DFT results

With GGA-PBEsol, we obtain for HfVO$_4$ in C2/m (remark: doubtful: the gap is so narrow that the bands may be inverted) an effective mass of electrons of 2.47 mₑ.

Calculations on AgScF$_4$ in P4/mmm with r²SCAN yield an effective mass of electrons of 0.63 mₑ.

With GGA-PBEsol, we obtain for Rb$_2$BaZn$_2$S$_4$ in C2/m a wavenumber of the lowest-lying optical phonon at the Brillouin zone centre (negative if imaginary) of 45.91 cm-1.

Calculations on tin ditelluride in Pa$\bar{3}$ (+3% biaxial strain parallel to (111), zero out-of-plane strain) with GGA-PBEsol yield an E(ε) − E(0) of 12.07 meV atom⁻¹ and a mean biaxial stress (tension positive) of 1.824 GPa.